Calculated properties

VPd3 in Pm-3m, Be substituting for Pd, 1 in 24 by hybrid DFT (HSE06) -> maximum local spin moment 2.046 μB
Pt2GeBi in Pbcm by OFR2 -> near-Fermi-level density of states (DOS, window half-width ≈ 0.4 eV) 0.451 states/eV per atom
(100) BaZnBiSb surface in I4/mmm, slab thickness = 4.5 Å by DFT (PBEsol) -> electron affinity 4.00 eV
(001) Sc₂InN₃ surface in Cmcm, slab thickness = 9.1 Å by hybrid DFT (HSE06) -> calculated E_gap 2.54 eV